First-principles data

B2GP-PLYP-D3(BJ)//ωB97X-D3(BJ) predicts that the gas-phase dissociation 2-C5F8 → CF3CF2CCCF2 + F (parent molecule: octafluoro-2-pentyne) (remark: not checked against measurements) has a BDE at 0 K of 4.86 eV.

r2SCAN-D4//ωB97X-D3(BJ) predicts that the gas-phase dissociation VO(NH2)3 → V(NH2)3 + O (remark: not checked against measurements) has a BDE at 0 K of 6.81 eV.

CCSD(T)//ωB97X-D3(BJ) gives the dissociation of FeOBr into FeO and Br in the gas phase (remark: not checked against measurements; some of this molecule's thresholds have a large triples correction) a BDE at 0 K of 3.60 eV.

ωB97M-V//ωB97X-D3(BJ) predicts that the reaction Mo(PF3)5(g) → Mo(PF3)4(g) + PF3(g) (remark: not checked against measurements) has a BDE at 0 K of 1.63 eV.

CCSD(T)//ωB97X-D3(BJ) gives the dissociation of ZnCl2(AsH3) into ZnCl(AsH3) and Cl in the gas phase (remark: not checked against measurements) a BDE at 0 K of 4.56 eV.

ωB97M-V//ωB97X-D3(BJ) gives the dissociation of LaOCl into LaO and Cl in the gas phase (remark: not checked against measurements) a BDE at 0 K of 5.00 eV.

CCSD(T)//ωB97X-D3(BJ) gives the dissociation of SiHCl3 into SiCl3 and H in the gas phase (remark: not checked against measurements) a BDE at 0 K of 3.94 eV.

ωB97M-V//ωB97X-D3(BJ) predicts that the gas-phase dissociation IrH(chd) → Ir(chd) + H (chd: 1,3-cyclohexadiene) (remark: not checked against measurements) has a BDE at 0 K of 3.81 eV.

ωB97M-V//ωB97X-D3(BJ) gives the reaction Mo(CO)5(OH2)(g) → Mo(CO)5(g) + H2O(g) (remark: not checked against measurements) a BDE at 0 K of 0.75 eV.

CCSD(T)//ωB97X-D3(BJ) predicts that the gas-phase dissociation SnMe2F → SnMe2 + F (remark: not checked against measurements) has a BDE at 0 K of 4.01 eV.

CCSD(T)//ωB97X-D3(BJ) predicts that the gas-phase dissociation AsO(OH)2 → As(OH)2 + O (remark: not checked against measurements) has a BDE at 0 K of 3.64 eV.

PBE0-D3(BJ)//ωB97X-D3(BJ) gives the gas-phase dissociation POI → PO + I (remark: not checked against measurements) a BDE at 0 K of 2.44 eV.

B2GP-PLYP-D3(BJ)//ωB97X-D3(BJ) predicts that the gas-phase dissociation ZrCp2Me → ZrCpMe + Cp (remark: not checked against measurements) has a BDE at 0 K of 4.88 eV.

CCSD(T)//ωB97X-D3(BJ) predicts that the gas-phase dissociation GeH(NH2)3 → Ge(NH2)3 + H (remark: not checked against measurements) has a BDE at 0 K of 3.51 eV.

PBE0-D3(BJ)//ωB97X-D3(BJ) predicts that the reaction CF3CF2CH3(g) → CH3CF2(g) + CF3(g) (parent molecule: 1,1,1,2,2-pentafluoropropane) (remark: not checked against measurements) has a BDE at 0 K of 3.84 eV.

r2SCAN-D4//ωB97X-D3(BJ) gives the gas-phase dissociation ZrCl2(OMe) → ZrCl(OMe) + Cl (remark: not checked against measurements; a ground state's spin is unsure) a BDE at 0 K of 5.39 eV.